[r2SCAN meta-GGA] Sc6SeO12 (space group R-3): bulk modulus K = 184 GPa
[r2SCAN meta-GGA] ZrCuGe2 (space group P4/nmm): bulk modulus K = 126 GPa